Simulation summary

rev-vdW-DF2 predicts that atomic Si adsorbed on Si-terminated IrSi(011) (axes b < a < c) (remark: this method missed its lab check) has a formation energy (against SiH4(g) and H2(g)) of -0.73 eV.

HSE06 (relaxed in HSE06) predicts that the N_O defect in a-In-Ga-Zn-O with a cation ratio of In:Ga:Zn = 1:1:2 (O site originally coordinated by Ga (1.88 Å) and three Zn (2.02, 2.07, 2.08 Å), E_F at the CBM, referenced to ½N₂ and ½O₂) (remark: a learned potential made the glass; not checked against measurements, and a related check on crystals missed; one site in one model; may include the glass's own relaxation) has a formation energy (charge +1) of 6.25 eV and a formation energy (charge 0) of 4.64 eV.

r²SCAN+rVV10//rev-vdW-DF2 predicts that Mo(N(CH3)2)3 adsorbed on Mo(110) (remark: the same calculation in rev-vdW-DF2 missed its lab check) has a formation energy (against Mo(s), CH4(g), NH3(g) and H2(g)) of 3.61 eV.

HISS gives O_i defect in amorphous In-Zn oxide, cation ratio In:Zn = 2:1 (at a site where it rests at charge 0 as a peroxide ion, with O bonded to Zn at 2.02 Å, In at 2.31 Å, and O bonded to In at 2.12 Å, Zn at 2.15 Å, Zn at 2.16 Å, Fermi level at the conduction band minimum, against ½O2) (remark: a learned potential made the glass; not checked against measurements, and a related check on crystals missed; one site in one model) a formation energy (charge 0) of 0.75 eV and a formation energy (charge -2) of -1.21 eV.

RPBE//rev-vdW-DF2 predicts that cyclo[C(CCH₂)CCHCHCH]* on Ru/Si-terminated CsCl-type RuSi(110) (remark: the same calculation in rev-vdW-DF2 missed its lab check) has a formation energy (against CH4(g) and H2(g)) of 10.16 eV.

RPBE//rev-vdW-DF2 gives CF₂C(O)CC(CF₃)O on the (211) surface of rhodium (remark: the same calculation in rev-vdW-DF2 missed its lab check) a formation energy (against H2O(g), CH4(g), HF(g) and H2(g)) of 11.68 eV.

HSE06 (relaxed in HSE06) gives the F_O defect in a-In-Ga-Zn-O with a cation ratio of In:Ga:Zn = 3:2:1 (site mean, E_F set to the CBM, μ values = ½E(F₂) and ½E(O₂)) (remark: a learned potential made the glass; not checked against measurements; some of its traps are shallow in r2SCAN, and may ionise in a larger cell) a formation energy (charge -1) of 0.56 eV.

RPBE//rev-vdW-DF2 predicts that Al(N(CH3)2)Cp adsorbed on Al-terminated RuAl(100) (remark: the same calculation in rev-vdW-DF2 missed its lab check) has a formation energy (against Al(s), CH4(g), NH3(g) and H2(g)) of 8.24 eV.

HISS predicts that an O vacancy near the interface of SiO₂ on polar GaN surfaces (0.7 Å into the amorphous SiO2 from interface 1, the Ga face, (0001), of GaN against SiO2, at a site bonded to 2 Ga + 1 Si, Fermi level at the VBM of GaN, against O2 molecules) (remark: one site in one model; not checked against measurements) has a formation energy (charge +2) of 0.47 eV, a formation energy (charge +1) of 2.98 eV, a formation energy (charge 0) of 4.93 eV and a formation energy (charge -1) of 8.80 eV.

optB88-vdW//rev-vdW-DF2 predicts that SiClOH adsorbed on Mo/Si-terminated tetragonal MoSi2(110) (remark: the same calculation in rev-vdW-DF2 missed its lab check) has a formation energy (against H2O(g), SiH4(g), HCl(g) and H2(g)) of -2.62 eV.

rev-vdW-DF2 predicts that CH₃CH₂CH₂CH₂ on the Ni/Si-terminated (111) surface of NiSi (remark: this method missed its lab check) has a formation energy (against CH4(g) and H2(g)) of 1.28 eV.

rev-vdW-DF2 gives CHCHCHC adsorbed on N/Ti-terminated TiN(100) (remark: this method missed its lab check) a formation energy (against CH4(g) and H2(g)) of 6.15 eV.

HSE06 (relaxed in HSE06) predicts that interstitial O in amorphous In2O3 (at a site where it rests at charge 0 as a peroxide ion, with O bonded to In at 2.15 Å, In at 2.40 Å, and O bonded to In at 2.20 Å, In at 2.23 Å, In at 2.26 Å, Fermi level at the conduction band minimum, against ½O2) (remark: a learned potential made the glass; not checked against measurements, and a related check on crystals missed; one site in one model) has a formation energy (charge 0) of 0.99 eV, a formation energy (charge -1) of 1.08 eV and a formation energy (charge -2) of 0.14 eV.

r²SCAN+rVV10//rev-vdW-DF2 gives COOH(ads) on Ru(0001) with an initial EtCp coverage of 1.9 per nm² (lateral cell area: 1.59 nm²) (remark: the same calculation in rev-vdW-DF2 missed its lab check on clean surfaces) a formation energy (against H2O(g), CH4(g) and H2(g)) of 1.09 eV.

optB88-vdW//rev-vdW-DF2 gives CH₃C(N)NCHO on the (111) surface of copper (remark: the same calculation in rev-vdW-DF2 missed its lab check) a formation energy (against CH4(g), NH3(g), H2O(g) and H2(g)) of 4.30 eV.

RPBE//rev-vdW-DF2 predicts that the Al[N(CH₃)₂]3Br adsorbate on the Al-terminated Al₃Ti(110) slab (remark: the same calculation in rev-vdW-DF2 missed its lab check) has a formation energy (against Al(s), HBr(g), CH4(g), NH3(g) and H2(g)) of 4.79 eV.

RPBE//rev-vdW-DF2 predicts that Rh(Me-amd) adsorbed on Si-terminated MnP-type RhSi(011) (axes b < a < c) (Me-amd: N,N'-dimethylacetamidinate) (remark: the same calculation in rev-vdW-DF2 missed its lab check) has a formation energy (against Rh(s), CH4(g), NH3(g) and H2(g)) of 4.80 eV.

DFT (r2SCAN) predicts that V_O defect in the interface region of a-Al₂O₃ on a-In₃GaZn₂O₈ (3-coordinated site (all Al) in a-Al₂O₃, 1.4 Å away from interface 2, E_F at the top of the a-In₃GaZn₂O₈ valence band, μ set by molecular O₂) (remark: one site in one model; a nearby site is lower; a lower state of another sort isn't counted; includes a wider rearrangement of the stack; a lower structure may be missing; not checked against measurements) has a formation energy (charge +2) of 2.29 eV.

HISS predicts that V_O defect in the interface region of a-HfO₂ on a-In₃GaZn₂O₈ (1.7 Å from interface 1 in a-In₃GaZn₂O₈, coordinated by 1 Ga, 2 In and 1 Zn, E_F at the a-In₃GaZn₂O₈ VBM, chemical potential referenced to O₂ molecules) (remark: one site in one model; not checked against measurements) has a formation energy (charge +1) of 2.48 eV and a formation energy (charge 0) of 4.45 eV.

hybrid DFT (HSE06) gives V_O defect in the interface region of HfO₂ on Si(001) (3.8 Å into the amorphous HfO2 from interface 1, the upper (001) face of Si against HfO2, at a site bonded to 4 Hf, Fermi level at the VBM of Si, against O2 molecules) (remark: one site in one model; not checked against measurements) a formation energy (charge +1) of 4.17 eV and a formation energy (charge 0) of 5.98 eV.

HSE06 (relaxed in HSE06) gives a single N₂ molecule in an interstitial position in amorphous Ga₂O₃ (cavity-adjacent position occupied in the 0 charge state by molecular N₂, both N atoms uncoordinated by metal, ε_F at the CBM, chemical potential taken from N₂ gas) (remark: a learned potential made the glass; not checked against measurements; without dispersion; one site in one model) a formation energy (charge 0) of 1.69 eV.

rev-vdW-DF2 gives Zn(acac) adsorbed on Ni(111) (acac: acetylacetonate) (remark: this method missed its lab check) a formation energy (against Zn(s), CH4(g), H2O(g) and H2(g)) of 3.77 eV.

RPBE//rev-vdW-DF2 predicts that CCC adsorbed on Ir(111) (remark: the same calculation in rev-vdW-DF2 missed its lab check) has a formation energy (against CH4(g) and H2(g)) of 6.49 eV.

HISS predicts that an interstitial O₂ molecule in a-InGaO with In:Ga = 1:2 (at a void-edge site hosting molecular O₂ (S = 1) at q = 0, neither O coordinated to a metal, E_F = E_C, O₂ gas reference) (remark: a learned potential made the glass; not checked against measurements, and a related check on crystals missed; without dispersion; one site in one model) has a formation energy (charge 0) of 1.18 eV.

hybrid DFT (HSE06) gives the F_O defect in a-In-Ga-Zn-O with a cation ratio of In:Ga:Zn = 1:2:1 (O site, d(O–Zn) = 1.87, 1.91 Å and d(O–In) = 1.99 Å in the pristine structure, E_F = E_CBM, chemical potentials from ½F₂ and ½O₂) (remark: a learned potential made the glass; not checked against measurements; one site in one model) a formation energy (charge +1) of -0.55 eV.

RPBE//rev-vdW-DF2 predicts that aluminum–N(CH₃)₂ fragment on the Al/Rh-terminated RhAl(110) surface (remark: the same calculation in rev-vdW-DF2 missed its lab check) has a formation energy (against Al(s), CH4(g), NH3(g) and H2(g)) of 0.76 eV.

DFT (r2SCAN) gives an extra hydrogen atom in an interstitial position near the boundary between HfO₂/SiO₂ and the (001) face of Si₀.₅Ge₀.₅ strained to match silicon (3.0 Å into the amorphous SiO2 from interface 2, the first interface of SiO2 with HfO2, bonded to 1 O at charge +1, bonded to 1 Si at charge -1, Fermi level at the VBM of Si0.5Ge0.5, against H2 molecules) (remark: one site in one model; a lower state of another sort isn't counted; not checked against measurements) a formation energy (charge +1) of 1.75 eV.

HISS predicts that the F_O defect in a-In-Ga-Zn-O with a cation ratio of In:Ga:Zn = 1:4:1 (original site bonds O–Ga 1.82 Å, O–Zn 1.96 Å, O–In 2.08 Å, E_F = E_CBM, chemical potentials from ½F₂ and ½O₂) (remark: a learned potential made the glass; not checked against measurements; one site in one model) has a formation energy (charge +1) of 0.07 eV and a formation energy (charge -1) of 0.36 eV.

DFT (r2SCAN) gives interstitial Cl in amorphous InGaZnO4 of low density (5.24 g/cm³) (mean over sites, Fermi level at the conduction band minimum, against ½Cl2) (remark: a learned potential made the glass; not checked against measurements) a formation energy (charge -1) of -1.46 eV.

HSE06 (relaxed in HSE06) gives the F-for-O substitution in amorphous In-Zn oxide with 1 In to every 5 Zn (relative to half a molecule each of F₂ and O₂, electron chemical potential at the CBM, O site with original nearest neighbours Zn at 2.00, 2.11 Å and In at 2.15, 2.21 Å) (remark: a learned potential made the glass; not checked against measurements; one site in one model) a formation energy (charge +1) of -1.51 eV and a formation energy (charge -1) of 0.03 eV.

DFT (r2SCAN) gives an interstitial N₂ molecule in amorphous In-Ga-Zn oxide (In:Ga:Zn = 5:1:6) (E_F = E_C, N₂ gas reference, site bordering a void, molecular N₂ for q = 0, one N without metal bonds, the other with N–In bond length 2.57 Å) (remark: a learned potential made the glass; not checked against measurements; without dispersion; one site in one model) a formation energy (charge 0) of 1.08 eV.

r²SCAN+rVV10//rev-vdW-DF2 predicts that TiCpCl adsorbed on Si-terminated C54-TiSi2(111) (remark: the same calculation in rev-vdW-DF2 missed its lab check) has a formation energy (against Ti(s), CH4(g), HCl(g) and H2(g)) of 2.77 eV.